First-principles data

According to BLYP, the (1 0 0) facet of Sn$_{2}$AuPtSr (space group P4/nmm, #129) (thickness t = 7.0 Å) (remark: doubtful) has a DOS within ~0.2 eV of E$_{F}$ of 0.555 states/eV per atom.
According to SOGGA, a thin film exposing the (110) face of Co$_{2}$TiSi (~8 Å thick) has a DOS within ~0.2 eV of E$_{F}$ of 0.798 states/eV per atom and a spin polarization around the Fermi energy of 0.29 %.
At the hybrid DFT (HSE06) level, the (1 1 0) facet of GaFe$_{5}$ (space group C2/m, #12) (thickness t = 10.4 Å) shows a DOS within ~0.2 eV of E$_{F}$ of 0.333 states/eV per atom, a spin polarization around the Fermi energy of -9.23 % and a largest local spin magnetic moment μ$_{spin}$ of 3.157 μ_B.
According to DFT (PBEsol), the (1 0 0) facet of Ni$_{2}$CaSiAs (space group I4mm, #107) (thickness t = 7.9 Å) has a DOS within ~0.2 eV of E$_{F}$ of 0.581 states/eV per atom.
At the DFT (PBEsol) level, the (0001) facet of Mn$_{3}$BaAs$_{3}$ (space group P6$_{3}$/m, #176) (thickness t = 10.2 Å) shows a DOS within ~0.2 eV of E$_{F}$ of 0.726 states/eV per atom, a spin polarization around the Fermi energy of 45.19 % and a largest local spin magnetic moment μ$_{spin}$ of 0.737 μ_B.
According to rVV10, Y$_{2}$OBr$_{2}$ (space group C2/m, #12) has a DOS within ~0.2 eV of E$_{F}$ of 0.610 states/eV per atom, a polycrystalline shear modulus in the Voigt-Reuss-Hill approximation of 16.51 GPa, an aggregate Young's modulus Y (VRH) of 42.60 GPa and a Poisson's ratio ν$_{H}$ in the Hill approximation of 0.290.
At the DFT (PBEsol) level, the (1 0 1) facet of YB$_{4}$ (space group P4/mbm, #127) (thickness t = 6.9 Å) shows a DOS within ~0.2 eV of E$_{F}$ of 0.199 states/eV per atom.
According to rev-vdW-DF2, a 2D slab of SnAsSe$_{3}$ (space group P6$_{3}$mc, #186) (2L) has a DOS within ~0.2 eV of E$_{F}$ of 0.535 states/eV per atom.
At the DFT (r2SCAN) level, the (10$\bar{1}$0) facet of AgF (space group P6$_{3}$/mmc, #194) (thickness t = 10.6 Å) shows a DOS within ~0.2 eV of E$_{F}$ of 0.083 states/eV per atom.
According to DFT (PBEsol), the (100) surface of PuSbTe (space group P4/nmm) (8.5 Å film) has a DOS within ~0.2 eV of E$_{F}$ of 2.710 states/eV per atom, a spin polarization around the Fermi energy of 95.11 % and a largest local spin magnetic moment μ$_{spin}$ of 5.007 μ_B.
According to DFT (r2SCAN), AlRh$_{5}$Ti$_{4}$ (space group P4/mmm, #123) has a DOS within ~0.2 eV of E$_{F}$ of 0.896 states/eV per atom.
According to hybrid DFT (HSE06), the (0 1 0) facet of In$_{4}$Ba$_{3}$Ge$_{2}$ (space group C2/m, #12) (thickness t = 4.8 Å) has a DOS within ~0.2 eV of E$_{F}$ of 0.693 states/eV per atom.
At the DFT (LDA) level, the (1 0 1) facet of PtMo (space group P4/mmm, #123) (thickness t = 11.3 Å) shows a DOS within ~0.2 eV of E$_{F}$ of 1.072 states/eV per atom.
According to DFT (r2SCAN), the (1 0 0) facet of Ga$_{2}$Zn$_{2}$Sc (space group I4/mmm, #139) (thickness t = 5.9 Å) (remark: doubtful) has a DOS within ~0.2 eV of E$_{F}$ of 0.804 states/eV per atom.
At the hybrid DFT (HSE06) level, the (0 0 1) facet of Ir$_{4}$In$_{2}$EuGe$_{4}$ (space group I$\bar{4}$2m, #121) (thickness t = 8.7 Å) shows a DOS within ~0.2 eV of E$_{F}$ of 0.380 states/eV per atom, a spin polarization around the Fermi energy of 7.37 % and a largest local spin magnetic moment μ$_{spin}$ of 6.960 μ_B.
At the hybrid DFT (HSE06) level, the (110) surface of RhInBi (space group F-43m) (11.4 Å film) (remark: doubtful) shows a DOS within ~0.2 eV of E$_{F}$ of 0.393 states/eV per atom.
At the SOGGA level, the (0 0 1) facet of GaMg$_{8}$ (space group I4/mmm, #139) (thickness t = 6.6 Å) shows a DOS within ~0.2 eV of E$_{F}$ of 0.609 states/eV per atom.
According to DFT (r2SCAN), a thin film exposing the (11$\bar{2}$0) face of Zn$_{2}$Au$_{4}$YMg (thickness of about 9 Å, with substitution of the outermost Au by Cu) has a DOS within ~0.2 eV of E$_{F}$ of 0.395 states/eV per atom.
According to DFT (PBEsol), the (100) surface of Np2Pt2In (space group P4/mbm) (11.4 Å film) has a DOS within ~0.2 eV of E$_{F}$ of 2.966 states/eV per atom, a spin polarization around the Fermi energy of 82.53 % and a largest local spin magnetic moment μ$_{spin}$ of 3.949 μ_B.
At the DFT (r2SCAN) level, the (1 0 0) facet of Zn$_{2}$Co$_{5}$Fe (space group I4/mmm, #139) (thickness t = 9.8 Å) shows a DOS within ~0.2 eV of E$_{F}$ of 0.698 states/eV per atom, a spin polarization around the Fermi energy of -51.91 % and a largest local spin magnetic moment μ$_{spin}$ of 3.023 μ_B.
At the MS1 level, a (11-20) film of RuAgCu2 (about 8 Å thick, with Pt for the outermost Ag) shows a DOS within ~0.2 eV of E$_{F}$ of 0.710 states/eV per atom.
According to DFT (r2SCAN), the (1 0 0) facet of Zn$_{3}$Pd (space group I4/mmm, #139) (thickness t = 9.2 Å) has a DOS within ~0.2 eV of E$_{F}$ of 0.307 states/eV per atom.
According to DFT (PBEsol), Pb$_{2}$CGe (space group R3m, #160) has a DOS within ~0.2 eV of E$_{F}$ of 0.262 states/eV per atom and an average v$_{F}$ of 5.623 10⁵ m/s.
According to r²SCAN+D3(BJ)-ATM, the (11$\bar{2}$0) facet of GaInAg$_{2}$Y$_{4}$ (space group R$\bar{3}$m, #166) (thickness t = 10.2 Å) has a DOS within ~0.2 eV of E$_{F}$ of 0.679 states/eV per atom.
According to DFT (r2SCAN), the (100) surface of ZrRhAg2 (space group I4/mmm) (5.7 Å film) has a DOS within ~0.2 eV of E$_{F}$ of 0.638 states/eV per atom.
According to rev-vdW-DF2, the (1 0 0) facet of ZnAuSrSi$_{2}$ (space group I$\bar{4}$m2, #119) (thickness t = 4.3 Å) has a DOS within ~0.2 eV of E$_{F}$ of 0.340 states/eV per atom.
According to r²SCAN+SOC, AuPd$_{2}$Ca$_{3}$ (space group P4/mmm, #123) (remark: doubtful) has a DOS within ~0.2 eV of E$_{F}$ of 0.378 states/eV per atom.
According to DFT (r2SCAN), the (100) surface of Mn3Ga2Al2 (space group C2/m) (12.1 Å film) has a DOS within ~0.2 eV of E$_{F}$ of 0.569 states/eV per atom, a spin polarization around the Fermi energy of -33.21 % and a largest local spin magnetic moment μ$_{spin}$ of 3.727 μ_B.
At the HISS level, MgYAlGe2 (space group P3m1) shows a DOS within ~0.2 eV of E$_{F}$ of 0.082 states/eV per atom.
At the DFT (r2SCAN) level, the (1 0 0) facet of AlCu$_{3}$Ti$_{2}$ (space group Cmmm, #65) (thickness t = 4.1 Å) shows a DOS within ~0.2 eV of E$_{F}$ of 0.801 states/eV per atom, a spin polarization around the Fermi energy of -0.91 % and a largest local spin magnetic moment μ$_{spin}$ of 0.857 μ_B.
According to DFT (LDA), Al$_{4}$Cu$_{2}$Co (space group R$\bar{3}$m, #166) has a DOS within ~0.2 eV of E$_{F}$ of 0.552 states/eV per atom and a largest local spin magnetic moment μ$_{spin}$ of 0.000 μ_B.
According to DFT (PBEsol), IrV$_{9}$ (space group C2/m, #12) has a DOS within ~0.2 eV of E$_{F}$ of 1.152 states/eV per atom.